First-principles data

When a Ga atom (with a share of the trapped electrons; neighbours O at 1.78, 1.93 and 1.94 Å; nearest metal Ga at 2.39 Å; 2.5 Å from the defect) at an O vacancy holding one H (charge -1; as H on metal; the missing O was bonded to 3 Ga; nearest metals Ga at 1.9 Å, Ga at 2.2 Å, Ga at 2.5 Å, Ga at 2.5 Å and Ga at 2.9 Å) in amorphous In-Ga oxide (In:Ga = 1:2) is calculated with LAK on r2SCAN geometries (remark: such values missed their lab check; a learned potential made the glass; metals trap two of the electrons, and in HSE06 such forms are almost never as stable as charge +1; includes a lasting rearrangement of the glass), the C_Q(⁷¹Ga) is -28.8 MHz and the asymmetry parameter of the nuclear quadrupole interaction is 0.09.

We ran RPBE on r2SCAN+rVV10 geometries on a ferroelectric Pca2_1 HfO<sub>2</sub>(001) film sandwiched between W(110) electrodes under short-circuit conditions (8 cation planes thick, bcc W strained to fit the film, abrupt single-domain model, polarization counted from cubic fluorite, polarized from bottom to top, with one O moved from the film's outermost layer into the electrode at the bottom interface, one per 79 Å², neutral cell) (remark: the same calculation in r2SCAN+rVV10 missed its lab check) and found that its E(O moved into electrode) − E(O on its original site) is 3.54 eV.

We ran harmonic transition-state theory on optB88-vdW//rev-vdW-DF2 on the cleavage of SiH<sub>2</sub>Cl<sub>2</sub>* into SiH<sub>2</sub>Cl* and Cl* on the (111) face of Ni/Si-terminated NiSi predosed with 1.9 Me-amd per square nanometre (1.54 nm² cell, Me-amd: N,N'-dimethylacetamidinate) (remark: the same calculation in rev-vdW-DF2 missed its lab check on clean surfaces' barriers; an adsorbed state may be short-lived; the search may have missed a lower arrangement of the layer; getting through the layer probably has a higher barrier; an earlier saddle may be higher) and found that its log10 of the forward rate coefficient in s⁻¹ at 200 °C is 11.6, its log10 of the forward rate coefficient in s⁻¹ at 300 °C is 11.6 and its log10 of the forward rate coefficient in s⁻¹ at 400 °C is 11.5.

When the etch step (*Ge)SiI3 → *GeI + SiI2(g) (SiI2 leaving) on (111)-oriented germanium in which every top surface atom carries one H atom (1.25 nm² cell) is calculated with r2SCAN+rVV10 (remark: this method missed its lab check on barriers), the activation energy barrier is 1.46 eV, the E<sub>a</sub>,rev (from adsorbed products) is 0.38 eV and the overall energy barrier (largest increase from any state to a subsequent one, including desorption) is 1.75 eV.

We ran TASK on r2SCAN geometries on heavily zirconium-doped GaN (P63mc, 2.78% of the gallium replaced, 1.2×10²¹ dopant atoms/cm³) (periodic array of neutral dopants, at the undoped r2SCAN lattice, no spin-orbit coupling) (remark: the same calculation in HSE06 missed its lab check) and found that its rigid-band optical mass m*<sub>opt</sub> along c of the undoped crystal at matched electron density is 0.409 m₀ and its m*<sub>opt</sub> ⊥ c (undoped host, rigid bands, same n) is 0.465 m₀.

When interstitial H at the perfect screw dislocation in GaAs (F-43m) (Burgers vector 1/2⟨110⟩, line along ⟨110⟩, core structure: glide set, reconstructed with a double period, one defect per 16.0 Å of line) is calculated with r2SCAN (remark: this method missed its lab check in Si), the segregation energy to the dislocation for charge state +1, sign chosen so that positive means attraction is 1.35 eV and the segregation energy to the dislocation for charge state -1, sign chosen so that positive means attraction is 1.56 eV.

We ran rev-vdW-DF2 on the H-elimination step cyclo[C(CH<sub>3</sub>)CH<sub>2</sub>CH<sub>2</sub>CH<sub>2</sub>CH]* → cyclo[C(CH<sub>3</sub>)CH<sub>2</sub>CH<sub>2</sub>CHCH]* + H* on an Ir(100) slab (remark: not checked against measurements) and found that its reaction energy at infinite separation of the adsorbed species is -0.49 eV.

When Au on Si's site next to interstitial Cr in diamond cubic Si (Fd-3m) (charge +1, spin 1, about C3v symmetry, nucleus: Si with 4 Si at 2.35 to 2.36 Å, 8.21 Å from the atom with the most spin, mean of 3 alike) is calculated with HSE06 (remark: may be spin-contaminated), the site spin magnetisation (Voronoi-cell integration) is -0.032 electrons, the s-orbital spin population in the atom's PAW sphere is -0.002 electrons, the net p-electron spin within the atom's projector augmented-wave sphere is -0.014 electrons and the integrated d spin density inside the atomic PAW sphere is -0.001 electrons.

We ran B3LYP-D4/C-PCM with no outer waters on aqueous [Ru(C6H5N3)2(H2O)4]³⁺ (octahedral, doublet, ligand bound by 2 ring N, protonated at ring N ×2; ligand, in any protonation state: benzotriazole) and found that its d(Ru–N_ring) is 2.012 Å, its length of the shortest Ru–OH₂ bond is 2.077 Å and its max. ruthenium–water bond length r(Ru–O<sub>w</sub>) is 2.095 Å.

We ran HSE06-D3(BJ)//r2SCAN+rVV10 on the ligand transfer O* + SO2Cl2 → O-SO2Cl* + Cl*, which hands Cl to a top W atom (originally bonded to 5 O) on clean monoclinic WO<sub>3</sub>(001) surface (1.08 nm² cell) (remark: not checked against measurements) and found that its adsorption energy of the reactant in the initial state, negative when bound is -0.85 eV and its reaction energy ΔE<sub>r</sub> from the isolated reactants to the product is -0.83 eV.

When Gd on Mg's site in MgZnO2 (Pmc21) (an ordered alloy) is calculated with r2SCAN with HSE06 band edges (remark: a further charge may be stable; this method missed its lab check), the most positive stable charge is 1 e and the minimum stable charge q<sub>min</sub> is 0.00 e.

We ran r2SCAN on an O-vacancy–2H complex near the interface of an orthorhombic Hf<sub>0.5</sub>Zr<sub>0.5</sub>O<sub>2</sub>(100) layer on amorphous Al<sub>2</sub>O<sub>3</sub> (0.0 Å into the amorphous Al2O3 from interface 1) (remark: one site in one model; one charge is only metastable; the glass itself may hold the carrier; the same calculation in HSE06 missed its lab check) and found that its CTL (0/-1) relative to the o-Hf<sub>0.5</sub>Zr<sub>0.5</sub>O<sub>2</sub> VBM is 4.49 eV and its CTL (0/-2) relative to the o-Hf<sub>0.5</sub>Zr<sub>0.5</sub>O<sub>2</sub> VBM is 4.46 eV.

When a Zn substitutional on In next to a Zn substitutional on In in bixbyite In<sub>2</sub>O<sub>3</sub> (#206) (charge -1, spin 1/2, on the In site with 6 O at a mean 2.18 Å and the In site with 6 O at a mean 2.19 Å, about C1 symmetry, nucleus: O with 3 In at 2.15 to 2.21 Å and 1 Zn at 2.25 Å, 2.53 Å from the atom with the most spin) is calculated with r2SCAN on HSE06 geometries (remark: this charge is never the stable one; in a test radical the isotropic part was over 25% off the all-electron value), the isotropic ¹⁷O HFCC is -38.4 MHz and the ¹⁷O anisotropic HFCC A<sub>aniso</sub> (A∥ = A<sub>iso</sub> + 2A_aniso) is -32.6 MHz.

We ran DD-PBE0 on HSE06 geometries on an O substitutional on P next to a Ga-site vacancy in GaP (charge -1, spin 1/2, about C1 symmetry, nucleus: Ga with 4 P at 2.34 to 2.38 Å, 2.34 Å from the atom with the most spin) (remark: the isotropic part lacks core polarization) and found that its A<sub>iso</sub>(⁶⁹Ga) is -32.0 MHz and its axial hyperfine coupling constant b of ⁶⁹Ga (with A∥ = a + 2b) is 1.40 MHz.

When the intermediate in the aqueous oxidation of the Si-Si bond of Si(OH)3-SiF3 (a cluster model of silicon) by peracetic acid (3 further explicit waters, etchant at 1 mol/L, multistep oxidation; at this point: with the bond whole) is calculated with ωB97M-V/SMD//B3LYP-D4, the Si-Si WBO (bond to leaving group) is 0.77, the q<sub>IAO</sub>(central Si) is 1.46 e and the q<sub>IAO</sub>(leaving Si) is 1.57 e.

We ran PBEsol on HSE06 geometries on a F substitutional on O next to a Ti substitutional on Hf in monoclinic HfO<sub>2</sub> (#14) (charge -1, spin 1, on the O site with 3 Hf at a mean 2.08 Å, about C1 symmetry, nucleus: Hf with 7 O at 2.07 to 2.27 Å, 3.31 Å from the atom with the most spin) and found that its site spin magnetisation (Voronoi-cell integration) is 0.023 electrons.